Relaxed structures from a DFT study of interstitial B in SiO2 (P3221)

They can include metastable forms and reference structures, such as a clean host or a free molecule. Learned potentials proposed many of the starting structures, and made any amorphous part.

A periodic cell (BO96Si48, charge -1), relaxed in HSE06:
145
Lattice="-12.2981 4.2602 0 -2.4596 -12.7805 0 7.3788 4.2602 10.8321" pbc="T T T"
Si -6.037 -10.516 0.032
Si -6.099 -2.007 0.019
Si -1.161 -1.996 0.034
Si -8.536 2.3 0.017
Si -8.558 -6.275 0.063
O -11.642 -6.071 0.288
O -7.06 -6.009 0.628
O -11.993 2.46 0.646
O -7.074 2.541 0.644
O -4.6 -10.298 0.714
O -2.176 -6.015 0.672
O -4.661 -1.757 0.702
O -9.597 -1.748 0.655
O -4.624 -6.786 1.143
O -12.036 -2.561 1.14
O -7.132 -2.505 1.147
O -4.633 1.737 1.134
O -2.183 -2.451 1.195
O -9.524 1.774 1.172
O -9.491 -6.703 1.278
B -1.753 -10.926 1.403
Si -11.094 -6.604 1.775
Si -1.173 -6.55 1.816
Si -6.081 -6.54 1.785
Si -8.583 -2.263 1.803
Si -3.645 -2.272 1.843
Si -10.97 2.049 1.827
Si -6.08 1.996 1.792
Si -3.647 -10.8 1.941
O -13.019 -6.986 2.181
O -6.616 -7.918 2.414
O -4.131 -3.69 2.434
O -9.101 -3.642 2.432
O -6.633 0.612 2.404
O -1.741 -7.914 2.462
O -1.841 0.616 2.517
O -11.464 0.667 2.5
O -11.07 -8.011 2.647
O -11.06 -5.352 2.853
O 1.38 -1.013 2.877
O -5.983 -5.451 2.975
O -1.03 -5.416 2.953
O -8.477 -1.153 2.968
O -5.959 3.06 2.988
O -3.676 -9.628 3.086
O -3.609 -1.213 3.059
Si -10.07 -4.307 3.542
Si -9.964 4.414 3.523
Si -7.509 -8.549 3.599
Si -5.066 -4.295 3.604
Si -0.112 -4.268 3.613
Si -7.525 -0.014 3.596
Si -2.647 -8.53 3.659
Si -2.689 -0.053 3.697
O -6.01 -3.148 4.218
O -1.078 -3.148 4.245
O -8.426 -7.441 4.299
O -3.521 -7.346 4.303
O -10.936 -3.142 4.257
O -8.446 1.097 4.288
O -3.624 1.05 4.396
O 1.418 1.053 4.542
O -9.126 -4.958 4.685
O -6.542 -0.646 4.71
O -9.181 3.582 4.73
O -4.055 3.627 4.718
O -1.683 -9.157 4.785
O -4.143 -4.87 4.795
O 0.798 -4.902 4.783
O -1.682 -0.659 4.798
Si -8.565 -6.282 5.396
Si 1.295 -6.295 5.421
Si -6.059 -2.026 5.376
Si -1.126 -2.036 5.411
Si -8.568 2.288 5.376
Si -3.616 2.269 5.449
Si -3.632 -6.242 5.462
Si 1.317 2.291 5.521
O -4.606 -1.832 6.042
O 0.33 -1.812 6.044
O -7.097 2.638 5.965
O -7.125 -5.983 6.067
O -2.199 -5.984 6.143
O -9.564 -1.791 6.101
O -2.156 2.489 6.085
O 2.755 2.638 6.166
O -7.087 -2.505 6.52
O -4.673 -6.769 6.576
O 0.264 -6.779 6.564
O -2.119 -2.547 6.568
O 2.798 -2.512 6.6
O -4.647 1.898 6.626
O -7.099 6.031 6.577
O 0.314 1.88 6.719
Si -6.15 2.115 7.15
Si -6.125 -6.507 7.219
Si -8.512 -2.27 7.224
Si -3.578 -2.311 7.193
Si 1.335 -2.264 7.22
Si -1.161 -6.516 7.258
Si -1.175 2.035 7.282
Si 3.77 2.041 7.261
O -6.738 0.714 7.66
O -4.033 -3.726 7.816
O -1.698 -7.898 7.888
O -9.005 -3.653 7.882
O 0.797 -3.617 7.913
O -1.671 0.635 7.891
O 3.238 0.656 7.881
O -4.208 4.907 7.878
O -3.515 -1.164 8.323
O -6.004 -5.392 8.372
O -1.031 -5.418 8.427
O 3.905 -5.422 8.391
O 1.377 -1.115 8.352
O -6.115 3.167 8.375
O -1.169 3.165 8.439
O 3.899 3.112 8.461
Si -7.466 0.043 8.925
Si -5.034 -4.254 8.968
Si -2.598 -0.041 9.029
Si 2.314 0.001 9.025
Si -5.135 4.262 9.033
Si 2.368 -8.505 9.062
Si -0.124 -4.253 9.077
Si -0.176 4.275 9.052
O -5.936 -3.016 9.44
O 1.436 -7.353 9.682
O -1.092 -3.161 9.745
O 3.887 -3.164 9.692
O -3.542 1.095 9.672
O 1.391 1.128 9.706
O -6.049 5.398 9.713
O -1.076 5.442 9.69
O -6.295 -0.46 9.905
O -4.18 -4.857 10.2
O 0.838 -4.87 10.217
O -1.643 -0.652 10.162
O 3.252 -0.659 10.16
O -4.203 3.582 10.159
O 0.768 3.628 10.189
O 5.759 3.67 10.23
Si -5.802 -1.85 10.582
Si 3.769 -2.028 10.827
Si -3.654 2.217 10.819

A periodic cell (BO96Si48, charge -2, net moment 1 μB), relaxed in HSE06:
145
Lattice="-12.2981 4.2602 0 -2.4596 -12.7805 0 7.3788 4.2602 10.8321" pbc="T T T"
Si -13.447 -6.271 0.007
Si -8.584 -6.269 0.004
Si -3.622 -6.272 0.011
Si -6.042 -2.072 0.018
Si -10.938 -1.847 0.258
O -9.282 -2.199 0.386
O -6.936 2.596 0.526
O -11.912 2.753 0.506
O -4.58 -10.258 0.622
O -11.997 -6.03 0.647
O -4.542 -1.811 0.554
O -7.133 -5.992 0.658
O -2.229 -6 0.739
O -4.684 -6.791 1.108
O -12.135 -2.684 1.099
O -2.153 -10.997 1.182
O -9.559 -6.795 1.182
O -2.073 -2.4 1.153
O -4.556 1.785 1.172
O -9.424 2.191 1.153
O -6.908 -2.617 1.257
O -10.707 -0.761 1.526
Si -8.447 -2.356 1.734
Si -10.974 2.071 1.705
Si -6.038 2.056 1.748
Si -3.62 -10.803 1.804
Si -1.204 -6.63 1.845
Si -11.008 -6.502 1.826
Si -6.1 -6.484 1.79
Si -3.55 -2.251 1.753
B -11.4 0.268 2.16
O -1.811 -8.059 2.354
O -4.053 -3.635 2.411
O -1.715 0.585 2.378
O -6.608 0.687 2.353
O -6.615 -7.851 2.46
O -11.55 -7.845 2.511
O -8.962 -3.663 2.537
O -8.37 -1.17 2.834
O -5.951 -5.363 2.938
O -3.589 -1.129 2.918
O 1.252 -1.057 2.913
O -5.999 3.149 2.934
O -3.612 -9.764 3.038
O -10.918 -5.359 2.954
O -1.224 -5.71 3.179
Si -7.52 0.001 3.495
Si -2.657 -8.591 3.605
Si -7.529 -8.506 3.608
Si -0.258 -4.427 3.62
Si -4.976 -4.252 3.582
Si -9.984 -4.235 3.625
Si -2.613 -0.027 3.571
Si -10.068 4.251 3.6
O -8.461 1.102 4.194
O -8.462 -7.385 4.286
O -3.578 -7.444 4.257
O -1.222 -3.24 4.267
O -10.93 -3.11 4.268
O -5.885 -3.12 4.271
O -3.513 1.122 4.255
O 1.318 1.115 4.313
O -6.559 -0.6 4.645
O -4.045 -4.916 4.719
O -1.663 -0.679 4.69
O -9.12 3.586 4.733
O -4.118 3.625 4.731
O -1.703 -9.164 4.778
O -9.104 -4.888 4.812
O 0.519 -4.966 4.995
Si -8.546 -6.254 5.433
Si -3.584 -6.302 5.395
Si -1.195 -2.074 5.361
Si -6.043 -1.941 5.357
Si -8.569 2.211 5.353
Si -3.615 2.25 5.403
Si 1.231 -6.301 5.471
Si 1.259 2.243 5.451
O -7.09 -5.969 6.05
O 0.269 -1.835 6.002
O -4.624 -1.593 6.026
O -7.123 2.477 6.014
O -2.15 -6.144 6.102
O -9.591 -1.737 6.059
O -2.181 2.497 6.083
O 2.729 2.477 6.065
O -4.635 -6.738 6.537
O 2.736 -2.561 6.519
O -7.093 -2.424 6.49
O -4.66 1.784 6.534
O -2.196 -2.412 6.587
O 0.26 1.779 6.63
O -7.087 6.016 6.587
O 0.325 -6.937 6.66
Si -6.079 -6.495 7.196
Si 1.286 -2.285 7.161
Si -8.538 -2.219 7.173
Si -3.651 -2.119 7.205
Si -6.106 2.04 7.193
Si 3.755 2.015 7.218
Si -1.128 -6.594 7.265
Si -1.202 2.021 7.279
O -4.259 -3.512 7.738
O -9.029 -3.606 7.83
O -4.17 4.911 7.798
O 0.79 -3.629 7.887
O 3.262 0.641 7.884
O -6.595 0.656 7.854
O -1.642 -7.928 7.991
O -1.735 0.676 7.956
O 3.847 -5.372 8.342
O 1.387 -1.129 8.285
O -6.065 3.201 8.302
O 3.824 3.174 8.332
O -5.972 -5.383 8.357
O -1.048 -5.41 8.361
O -3.609 -1.051 8.397
O -1.123 3.186 8.384
Si 2.323 -8.491 8.983
Si -0.144 -4.262 9.031
Si -5.042 -4.214 8.954
Si -7.505 0.007 9.012
Si 2.304 -0.019 8.998
Si -5.048 4.257 8.999
Si -2.719 0.107 9.134
Si -0.167 4.243 9.112
O 1.4 -7.349 9.649
O -5.99 -3.157 9.708
O -1.087 -3.146 9.695
O 3.865 -3.128 9.683
O 1.359 1.105 9.651
O -5.947 5.421 9.676
O -3.64 1.195 9.795
O -1.064 5.407 9.755
O -3.922 -4.792 9.951
O -4.077 3.585 10.033
O -6.589 -0.66 10.148
O 5.699 3.652 10.123
O 0.807 -4.869 10.186
O -1.752 -0.665 10.188
O 3.217 -0.655 10.161
O 0.739 3.562 10.261
Si 1.343 -6.244 10.819
Si 6.32 2.319 10.803
Si -1.055 6.664 10.772
